Calculated properties

With r²SCAN+rVV10, we obtain for As₀.₃₈Se₀.₆₂ glass (remark: a learned potential made the glass) a mass density ρm of 4.422 g/cm^3, a Young's modulus (Y) of 14.038 GPa, an average atomic coordination of 2.377, an average bond length d_avg of 2.424 Å and a formation energy per atom (E_form) of -0.031 eV/atom.
With r²SCAN+rVV10, we obtain for Al₀.₇₄Sr₀.₁₅Zr₀.₁₁O₁.₄₈ glass (remark: a learned potential made the glass) a dens. of 3.58 g/cm^3.
Calculations on Co₀.₆₂Fe₀.₀₅B₀.₃₃ glass with r2SCAN (remark: a learned potential made the glass) yield a mass density ρm of 7.920 g/cm^3, an average atomic coordination of 11.845, an average bond length d_avg of 2.335 Å and a formation energy per atom (E_form) of -0.031 eV/atom.
With r2SCAN, we obtain for amorphous Co68Ta20W12 (remark: a learned potential made the glass; some cells are partly ordered) a dens. of 12.8 g/cm^3.
Calculations on In₀.₅₆Zn₀.₂₈Al₀.₁₆O₁.₃₆ glass with r²SCAN+rVV10 (remark: a learned potential made the glass) yield a dens. of 6.07 g/cm^3.
Calculations on amorphous Zr62Nb38 oxide with r²SCAN+rVV10 (remark: a learned potential made the glass) yield a mass density ρm of 5.140 g/cm^3, a Young's modulus (Y) of 118.368 GPa, an average cation CN of 6.243, an average bond length d_avg of 2.078 Å and a formation energy per atom (E_form) of -3.328 eV/atom.
With r²SCAN+rVV10, we obtain for amorphous Si21Sb13Te66 (remark: a learned potential made the glass) a dens. of 4.92 g/cm^3.
With r²SCAN+rVV10, we obtain for silicon magnesium oxynitride glass (Mg/(Si+Mg) = 0.34, N/(N+O) = 0.52) (remark: a learned potential made the glass) a mass density ρm of 2.888 g/cm^3, a Young's modulus (Y) of 155.667 GPa, an average cation CN of 4.304, an average bond length d_avg of 1.861 Å and a formation energy per atom (E_form) of -1.964 eV/atom.
Calculations on Al₀.₄₇Hf₀.₃₅Si₀.₁₈O₁.₇₆₅ glass with r²SCAN+rVV10 (remark: a learned potential made the glass) yield a dens. of 5.48 g/cm^3.
Calculations on amorphous As38Ge29Se33 with r²SCAN+rVV10 (remark: a learned potential made the glass) yield a mass density ρm of 4.753 g/cm^3, a Young's modulus (Y) of 32.525 GPa, an average atomic coordination of 2.970, an average bond length d_avg of 2.454 Å and a formation energy per atom (E_form) of -0.034 eV/atom.
Calculations on Zn₀.₇Ga₀.₁₆Sn₀.₁₄O₁.₂₂ glass with r²SCAN+rVV10 (remark: a learned potential made the glass) yield a mass density ρm of 5.776 g/cm^3, a Young's modulus (Y) of 106.046 GPa, an average cation CN of 4.527, an average bond length d_avg of 1.990 Å and a formation energy per atom (E_form) of -1.683 eV/atom.
Calculations on amorphous Zr78Nb22 with r2SCAN (remark: a learned potential made the glass) yield a dens. of 6.85 g/cm^3.
Calculations on Ge₀.₁₇Sb₀.₃₉Te₀.₄₄ glass with r²SCAN+rVV10 (remark: a learned potential made the glass) yield a mass density ρm of 5.840 g/cm^3, a Young's modulus (Y) of 25.051 GPa, an average atomic coordination of 2.870, an average bond length d_avg of 2.829 Å and a formation energy per atom (E_form) of 0.054 eV/atom.
Calculations on Ge₀.₄₂Se₀.₅₈ glass with r²SCAN+rVV10 (remark: a learned potential made the glass) yield a dens. of 4.53 g/cm^3.
Calculations on amorphous Sn56In24Si12W8 oxide with r²SCAN+rVV10 (remark: a learned potential made the glass) yield a dens. of 6.13 g/cm^3.
Calculations on amorphous Co56B35Si9 with r2SCAN (remark: a learned potential made the glass) yield a dens. of 7.36 g/cm^3.
Calculations on Ga₀.₂₄Sb₀.₁₈Se₀.₅₈ glass with r²SCAN+rVV10 (remark: a learned potential made the glass) yield a dens. of 4.95 g/cm^3.
With r²SCAN+rVV10, we obtain for Hf₀.₆₁La₀.₂₁Lu₀.₁₈O₁.₈₀₅ glass (remark: a learned potential made the glass) a mass density ρm of 8.548 g/cm^3, a Young's modulus (Y) of 115.324 GPa, an average cation CN of 6.324, an average bond length d_avg of 2.217 Å and a formation energy per atom (E_form) of -3.750 eV/atom.
With r²SCAN+rVV10, we obtain for Al₀.₆₅Nb₀.₃₅O₁.₈₅ glass (remark: a learned potential made the glass) a mass density ρm of 3.942 g/cm^3, a Young's modulus (Y) of 123.985 GPa, an average cation CN of 5.087, an average bond length d_avg of 1.884 Å and a formation energy per atom (E_form) of -3.058 eV/atom.
Calculations on amorphous Si61Mg29Ti10 oxynitride with 31% N with a learned potential yield a ρ_mass of 2.780 g/cm^3, a number density of 80.274 atoms/nm³ and an average cation coordination of 4.300.
Calculations on TeO₂–WO₃–ZrO₂ glass (70.1 mol% TeO₂, 24.9 mol% WO₃, 5 mol% ZrO₂) with r²SCAN+rVV10 (remark: a learned potential made the glass) yield a dens. of 5.95 g/cm^3.
With r2SCAN, we obtain for Fe₀.₅₄Co₀.₃₄Zr₀.₁₂ glass (remark: a learned potential made the glass; some cells are partly ordered) a dens. of 7.88 g/cm^3.
Calculations on amorphous Si65Al35 oxide with a learned potential yield a ρ_mass of 2.350 g/cm^3, a number density of 70.275 atoms/nm³ and an average cation coordination of 4.069.
With a learned potential, we obtain for glassy (SiO2)0.81(MgO)0.164(Ta2O5)0.026 a ρ_mass of 2.571 g/cm^3, a number density of 68.273 atoms/nm³ and an average cation coordination of 4.128.